When a single F-for-O substitution in amorphous-phase InGaZnO₄ (parent site O, CN = 3: Ga (1.83 Å), Zn (1.93 Å), Zn (1.96 Å)) is calculated with HSE06 (remark: a learned potential made the glass; not checked against measurements; one site in one model), the reaction energy for filling the oxygen vacancy with ½F₂ (charge state 0 → +1, Fermi level at the CBM, negative if favorable) is -4.27 eV and the reaction energy for filling the oxygen vacancy with ½F₂ (charge state +2 → +1, Fermi level at the CBM, negative if favorable) is -3.66 eV.